Formula  Space group  Case  Method  Remark  Result
O vacancy occupied by a single H atom in amorphous In-Ga-Sn-O (In:Ga:Sn = 4:1:1)  -  averaged over sites  HISS  a learned potential made the glass; not checked against measurements; leaves out levels buried in the valence band, so may be too shallow; some of its traps are shallow in r2SCAN, and may ionise in a larger cell  E<sub>KS</sub> − E<sub>CBM</sub> for the filled defect level, q = -1 -1.20 eV
reaction SiHCl3* → SiHCl2* + Cl* on Si-terminated IrSi(011) (axes b < a < c) precovered with 2.5 CH2CHCH2 per nm²  -  lateral cell area: 1.57 nm²  rev-vdW-DF2  not checked against measurements  ΔE<sub>r</sub> (each adsorbed species calculated separately) -0.98 eV
TiSi<sub>2</sub>  #63  randomly distributed O interstitials, 6.1 per 100 lattice sites, begun on the site that a later DFT search found  r2SCAN on PBEsol geometries  -  ΔE per interstitial when the relaxation is started instead from the site chosen by a machine-learned potential 0.13 eV
reduced-density amorphous InGaZnO<sub>4</sub> (ρ = 5.24 g cm⁻³)  -  mean spectrum of 8 random O atoms, defect-free, melt-quenched sample 6, broadened by 1 eV, energy scale aligned to the experimental peak of ZnO  r2SCAN with a full core hole  not checked against measurements; a learned potential made the glass  X-ray absorption cross-section σ at O K-edge peak 1 of 2 0.99 Mb; σ<sub>abs</sub> at O K-edge peak 2 of 2 0.99 Mb
Si(110) covered with hydrogen except at the reacting site  -  band of the Si-H stretch of SiH bonded to three Si (mixed with the As-H stretch of AsH2 bonded to Ge; 2 modes per cell) at the reacting site after the step AsH3(g) → AsH2* + H* (at two bonded surface atoms (bare Ge and bare Ge)), A<sub>cell</sub> = 1.3 nm²  rev-vdW-DF2  not checked against measurements; the product may have lower forms  IR intensity per cell from the dynamic dipole normal to the surface 17 km/mol
clean Cu(110)  -  surface Cu atom (bonded to 7 Cu, and to Si of the adsorbate; level with the adsorbate-free surface's top heavy atom) beside the adsorbed product of the step SiH4 → SiH3* + H*, surface coverage 0.93 nm⁻²  RPBE ΔSCF on r2SCAN+rVV10 geometries  its lab check passed, but had no case like this; the product may have lower forms  Cu 2p3/2 core-level binding energy relative to E<sub>F</sub> (calibrated against one experimental peak) 932.59 eV; ΔE<sub>B</sub>(Cu 2p3/2) relative to the substrate line -0.22 eV
gas-phase reaction Ta(CH<sub>3</sub>O)<sub>4</sub>(NH<sub>2</sub>) + NH<sub>3</sub> → Ta(CH<sub>3</sub>O)<sub>3</sub>(NH<sub>2</sub>)<sub>2</sub> + CH<sub>3</sub>OH  -  -  ωB97X-D3(BJ)  -  molar reaction entropy Δ<sub>r</sub>S at T = 298 K and p = 1 bar 9.4 J/(mol K); ΔZPE of reaction 1.3 kJ mol⁻¹
*HCHO → *HCO + *H on PF<sub>3</sub>*-precovered Ru(0001), 2.9 PF<sub>3</sub>* nm⁻²  -  lateral cell area: 1.02 nm²  harmonic transition-state theory on RPBE//rev-vdW-DF2  -  log10 of the forward rate constant in s⁻¹ at 200 °C 12.5; log10 of the forward rate constant in s⁻¹ at 300 °C 12.6; log10 of the forward rate constant in s⁻¹ at 400 °C 12.8; log10(k<sub>rev</sub>/s⁻¹) at 300 °C, per site at unit coverages 8.5
monoclinic HfO2  P21/c  Si on Hf's site next to interstitial Cu, charge 0, spin 1/2, about C1 symmetry, nucleus: O with 1 Si at 1.64 Å and 2 Hf at 2.10 to 2.17 Å, 3.36 Å from the atom with the most spin  HSE  -  principal component of A(¹⁷O) with the smallest absolute value -26.2 MHz; ¹⁷O principal hyperfine coupling constant (middle by magnitude) -26.9 MHz; ¹⁷O principal hyperfine coupling constant (largest in magnitude) -45.4 MHz; core contribution to the ¹⁷O Fermi contact term 4.43 MHz
otherwise H-covered Ge(110)  -  reaction GeH3SiH3(g) → GeH3* + SiH3* (dissociative adsorption) at two bonded surface atoms (bare Ge and bare Ge), 1.36 nm² cell  RPBE//r2SCAN+rVV10  not checked against measurements  pre-reaction adsorption energy, negative when bound 0.22 eV; energy of the product at the best site found, relative to the separated reactants -0.78 eV
wurtzite AlN with Mg on 16.7% of the cation sites and Zr on 16.7% of the cation sites  -  (0001) film at 0% biaxial strain, one quasi-random Al32Mg8Zr8N48 cell, lowest unconstrained path found for polarization reversal in 48 formula units  r2SCAN+rVV10  -  cell volume per cation at the saddle point 23.09 Å3; ratio of lattice constants c/a at the transition state 1.563; calculated VBM–CBM gap (at the transition state) 2.21 eV
amorphous oxide with a metal composition of In:Ga:Zn = 4:1:1  -  O atom (bonded to 4 In; 2.76 Å from the defect) at an O vacancy holding one H (charge -1; as H on metal; the missing O was bonded to 4 In; nearest metals In at 1.6 Å, In at 2.0 Å, In at 2.3 Å, In at 2.7 Å and In at 3.8 Å)  HSE06 on r2SCAN geometries  such values missed their lab check; a learned potential made the glass; it may ionize in a larger cell; metals trap two of the electrons, and in HSE06 such forms are almost never as stable as charge +1  nuclear quadrupole coupling constant C_Q of ¹⁷O 3.24 MHz
the reaction Ni(CO)4* → Ni(CO)3* + CO* on Ni-terminated δ-Ni2Si(100) (axes b < a < c) precovered with 2.9 N(CH3)2 per nm²  -  1.05 nm² cell  RPBE//rev-vdW-DF2  the layer rearranges into a higher form than its reference, and a lower one may exist; an adsorbed state may be short-lived; it may split as it lands; the saddle is mainly another motion than the bond's breaking; the reactant is unbound in this method, so this means little; the top lies below the separated reactants or products  forward activation barrier from the adsorbed reactant -0.01 eV
Hf_Pt in free-standing monolayer 1T-PtSe<sub>2</sub>  -  -  rev-vdW-DF2  not checked against measurements  formation energy when neutral (from hcp Hf and fcc Pt) -2.45 eV
the first transition state in the aqueous cleavage of the Sn-O bond of Sn(OH)3-OGa(OH)2(H2O) (a cluster model of an oxide of In, Ga, Zn or Sn, such as IGZO or ITO) by HF with H3O⁺  -  3 further explicit waters, etchant at 1 mol/L, its parts already together, a path on which the metal first binds the new group; at this point: Sn-F forms  ωB97M-V/SMD//B3LYP-D4  -  bond order (Wiberg) of the Sn–O linkage to the departing fragment 0.39
Ta diffusion along the Σ9 (114)[1-10] symmetric tilt grain boundary in bcc Mo  -  -  RPBE  the same calculation in r2SCAN missed its lab check; may depend on the cell's width  Q along [1-10] (formation + migration) 3.18 eV; change in diffusion activation energy from bulk to boundary (direction of lowest activation energy) -0.83 eV; Q<sub>gb</sub>,min − Q<sub>bulk</sub> + E<sub>seg</sub> -1.22 eV